DFT-PBEsol gives TaNbPt (space group P4/nmm) a formation enthalpy of -0.43 eV/atom.